Simulation summary

Q: What does TM give for the (110) surface plane of tetragonal CoNi4 [I4/m, #87] (d_slab = 3.9 Å)?
A: The D(E) averaged from about 0.2 eV below to about 0.2 eV above E_F is 1.278 states/eV per atom, the spin polarization ratio near the Fermi energy is -73.19 % and the maximum spin magnetic moment on a single atom is 1.886 μ_B.